Crystal; Space group; System; Functional; Result
CaAu4Sb; F-43m; on the lattice of SrAu4Sb; GGA-PBEsol; "density of states within about 0.2 eV of the Fermi level 0.372 states/eV per atom; Drude plasma energy (mean over directions) 3.660 eV; resistivity times mean free path, ρλ (mean over directions) 20.00 10⁻¹⁶ Ω m²"
TaIrCoNi; I-4m2, tetragonal; same cell size and shape as TaIrPtNi; DFT-LDA; "density of states within about 0.2 eV of the Fermi level 1.279 states/eV per atom; mean Fermi velocity 2.402 10⁵ m/s; spin polarisation near the Fermi level -37.61 %; largest spin moment on one atom 0.638 μB"